DFT results

MACE-MPA-0 (machine-learned potential) run on Pb3NP (Pm-3m, cubic) finished: formation energy = 0.6 eV/atom
PET-OMat-S (machine-learned potential) run on NbIr2VO8 (Pm, monoclinic) finished: lowest optical phonon at the zone centre (negative if imaginary) = -84.49 cm⁻¹